First-principles data

[DFT (r2SCAN)] monoclinic Y₂Au₃Si (Cm): volume = 20.6 Å³ per atom